MgZn5S4Se2 (space group P3m1), -2% (0001) biaxial strain; optPBE-vdW; cell volume per atom 21.4 Å^3/atom